DFT results

triclinic C10H10Cl2HgN6O2 [P-1, #2] by DFT-LDA (remark: doubtful) → mean electron effective mass 6.87 m_e
ZnLuAlSe4 [I-4] by HSE06 hybrid DFT → mean electron effective mass 0.41 m_e
tetragonal HfS2 [P42/nmc, #137] by PBEsol+SOC → mean electron effective mass 0.44 m_e
monoclinic K2O5Sn2 [C2/m, #12] by DFT (PBEsol) → mean electron effective mass 0.33 m_e
oxammite (C2H10N2O5) by HSE06+D3(BJ) → mean electron effective mass 1.68 m_e
trigonal B2CaF8 [P-3m1, #164], (0001)-plane biaxial strain: -0.8% by r²SCAN+rVV10 → mean electron effective mass 0.72 m_e
cubic In4Se4Sn [Pa-3, #205] by HSEsol → mean electron effective mass 0.13 m_e
cubic AlSb [F-43m, #216] by SCAN → mean electron effective mass 0.31 m_e; vs expt.: electron mass 0.3 m_e (mean value)